Simulation summary

| Formula | Symmetry | Case | Theory | Electronic density of states near the Fermi level (within about 0.4 eV) [states/eV per atom] |
|---|---|---|---|---|
| Ni2PtRuSi8 | P-1 | Co_Ni, 1-in-6 replacement | HSE06 | 0.194 |
| CaHg2 | P6/mmm | neutral v_Hg, supercell of 36 atoms | HSE06 | 0.431 |